DFT results

## rhombohedral Cs2F12Ga3Na (space group R-3m)
r2SCAN results
non-SOC r2SCAN band gap: 6.60 eV

## tetragonal CuIn2Y (space group I4/mmm)
r2SCAN results
unscreened Drude plasma frequency ħω_p: 4.78 eV
smallest principal value of unscreened ħω_p: 3.51 eV
lowest volume plasmon energy E_p: 12.13 eV
plasmonic figure of merit −ε′/ε″ at 633 nm: 0.20
total solar absorptance of an opaque surface: 35 %
fraction of daylight transmitted by a 10-nm-thick film: 19 %

## SrCoCuGe2 (space group I-4m2)
r2SCAN results
germanium 4p occupation number per atom: 3.4
band center ε_4p − E_F of occupied Ge states: -2.93 eV

## rhombohedral Cu2LaMg (space group R-3m)
r2SCAN results
V_zz at the La nucleus: -2.30 ×10²¹ V/m²
asymmetry parameter of the electric field gradient at La: 0.00
magnitude of e²qQ/h at the La site: 11.5 MHz
highest La NQR frequency: 2.46 MHz
V_zz at the Mg nucleus: 2.69 ×10²¹ V/m²
asymmetry parameter of the electric field gradient at Mg: 0.00

## rhombohedral BrCl3Na4O12 (space group R3)
r2SCAN results
d_NN(Cl–O): 1.49 Å
d_NN(Br–O): 1.66 Å
d_NN(Na–O): 2.36 Å

## orthorhombic Nb6RhTi (space group Cmmm)
r2SCAN results
Bader partial charge averaged over Ti sites: 0.91 e
Bader partial charge averaged over Nb sites: 0.12 e
Bader partial charge averaged over Rh sites: -1.62 e

## monoclinic Al2In3La2 (space group C2/m)
r2SCAN results
interband ε_2 at 0.5 eV: 56
interband ε_2 at 0.75 eV: 38
interband ε_2 at 1 eV: 37
interband ε_2 at 1.25 eV: 35
interband ε_2 at 1.5 eV: 31
interband ε_2 at 2 eV: 26

## Tl2TaCl4F2 (space group C2/m)
HSE06 results
calculated electronic band gap: 2.16 eV

## C12H10ClFN2O2 (space group P-1)
r2SCAN+rVV10 results
d_NN(H–O): 0.98 Å
d_NN(H–N): 1.03 Å
d_NN(C–H): 1.08 Å
d_NN(C–O): 1.24 Å
d_NN(C–N): 1.32 Å
d_NN(C–F): 1.36 Å

## tetragonal BiLaOS2 (space group P4/nmm)
r2SCAN+rVV10 shifted to the HSE06 gap results
n_o(589 nm): 4.53
index of refraction along c at a wavelength of 589 nm: 3.21

## monoclinic S4SeTe2Y4 (space group C2/m)
r2SCAN+rVV10 results
bulk modulus K: 60 GPa

## CsCaCuF6 (space group Imma)
r2SCAN results
electron effective mass m_n* (density of states): 10 mₑ
300 K effective density of conduction-band states N_C: 8.1e+20 cm^-3
energy of the next same-spin conduction band above the lowest conduction band: 0.43 eV
effective mass of holes: 13 mₑ
m_dh*: 14 mₑ
N_v at room temperature: 1.3e+21 cm^-3